| crystal | space group | system | functional | remark | result |
|---|---|---|---|---|---|
| LaV2Si2C | P4/mmm | neutral C vacancy, 24-atom cell | MS1 | - | DOS within ~0.4 eV of E_F 0.624 states/eV per atom |
| In₇GaTe₃Se₅ | P3m1, no. 156 | neutral selenium-site vacancy (VSe) (site 2 of 5), 48-atom simulation cell, with respect to the elemental phases | LDA | doubtful: it includes the strain energy of another functional's geometry | formation energy E_f 2.65 eV |
| MgMnVP₂O₈F₂ | P1̄, no. 2 | - | WC | - | largest on-site spin moment 4.053 μ_B |
| (110) IrRhZnSi surface | F4̄3m, no. 216 | thickness t = 8.4 Å | HSEsol | - | theoretical band gap 0.00 eV |
| MgZnSi2P4 | I-4 | Se substituting for P, 1 in 16 | r²SCAN | - | substitution energy 0.77 eV |
| (010) LaCrS₃ surface | Pnma, no. 62 | thickness t = 5.7 Å | PBEsol+DMFT | - | largest long-lived d-shell local moment in the paramagnetic state 3.122 μ_B; maximum instantaneous local moment of a d shell 3.347 μ_B |
| CdZn₄S₅ | Imm2, no. 44 | - | HSE | - | a 3.888 Å; b-axis length 19.53 Å; c 5.520 Å; D_calc 4.233 g/cm^3; mean NN distance 2.367 Å; closest atom–atom distance 2.347 Å |
| (110) Y₂ZnIn surface | Fm3̄m, no. 225 | thickness t = 10.3 Å | HSE | doubtful: it includes the strain energy of another functional's geometry | E_surf 1.08 J m⁻² |